compound	symmetry	method	result
monoclinic CuSi<sub>2</sub>P<sub>3</sub>	Cc	r²SCAN	formation energy from the elements -0.28 eV/atom
orthorhombic ScSbO<sub>4</sub>	Pnc2	G₀W₀@r2SCAN	computed fundamental band gap from G₀W₀ 4.84 eV